The reaction O-H* + BuCHCH2 → O-(BuCHCH2·H)* (BuCHCH2 = 1-hexene) on SiOCH, modeled as methylated amorphous SiO2 with 2.8 Si-CH3 and 1.4 OH per nm² (1.45 nm² surface unit cell) was studied in r2SCAN+rVV10 (remark: one patch of a glass that a learned potential made; the slab may have a lower form), where its length of the new H-C bond in the product equals 1.09 Å and its length of the new C-O bond in the product equals 1.43 Å.